Simulation summary

Crystal; Space group; System; Functional; Remark; Electron effective mass [electron masses]; lab value
CdSn₃O₄; I4mm, tetragonal; -; rVV10; -; 0.88; -
SiC; P3m1; +2% biaxial strain in the (11-20) plane, other dimensions held; LDA; -; 0.35; unstrained SiC (phase not stated): electron mass 0.6 m_e
SrS₃; Aea2, orthorhombic; (001)-plane biaxial strain: -1.2%; LDA; -; 0.61; -
Ba₂SnWS₆; Pmn2₁, orthorhombic; -; PBEsol; doubtful: the gap is so narrow that the bands may be inverted; 1.44; -
CS₂; Pnma, orthorhombic; -; HSE06+D3; doubtful; 1.54; -
ScLaSe₃; P2₁/m, monoclinic; -; PBEsol; -; 0.80; -
orthorhombic PbO; -; +0.8% strain applied along the [001] axis; rev-vdW-DF2; -; 0.32; -
C₃HClS₃; P2₁/c, monoclinic; -; rVV10; -; 2.52; -
NaLiNb₂Te₄; P-3m1, trigonal; -; PBEsol; -; 0.46; -
P₄S₉; P2₁/c, monoclinic; +2% strain applied along the [100] axis; HSE06+D3(BJ); doubtful; 1.54; -
C₁₀H₁₀F₄N₂Zn; P2₁/c, monoclinic; -; r²SCAN+D3(BJ)-ATM; -; 2.62; -
C₁₀H₁₄O₄Pt; P-1, triclinic; at 1.5 GPa; GLLB-SC; doubtful; 3.27; -
C₂H₂N₄O₁₂; P2₁/c, monoclinic; (010)-plane biaxial strain: +1.2%; r²SCAN+D3(BJ); doubtful; 8.71; -
CsCl-type CsBr; Pm-3m; -0.8% biaxial strain in the (110) plane; PBEsol; -; 0.29; -
MgGe2O5; P-1; -; r2SCAN; -; 0.33; -
NaAg₃HfTe₄; P-43m, cubic; -; AM05; -; 0.54; -